Simulation summary

CdHgZn2S4 (space group P3m1), at 6 GPa / MACE-MPA-0 (machine-learned potential) / average volume per atom: 21 Å3/atom
half-Heusler FeTiTe / MACE-MPA-0 (machine-learned potential) / incompressibility: 186 GPa
Bi₃Sr₂K₅ (space group I4/mmm) / PBEsol / softest optical mode frequency at q = 0 (negative if unstable): 27.86 1/cm
NaDyPd6O8 (space group Pm-3) / PBEsol / density of states within about 0.4 eV of the Fermi energy: 0.467 states/eV per atom / near-EF spin polarization: -59.52 % / maximum local spin moment: 4.777 μ_B
ThPd2H2 (space group P6/mmm) / PBEsol / incompressibility: 147 GPa
Cd₂SSe (space group P3m1), at 2 gigapascals / PBEsol / volume change: -3.214 %
GeSi₃ (space group R3m), at 1 gigapascals / Tersoff (force field) / average volume per atom: 20 Å3/atom
BeCd₃S₂Se₂ (space group P3m1) / RPBE (remark: doubtful) / C11: 52.25 GPa / C12: 46.80 GPa / C13: 35.68 GPa / C33: 105.7 GPa / C44: 14.18 GPa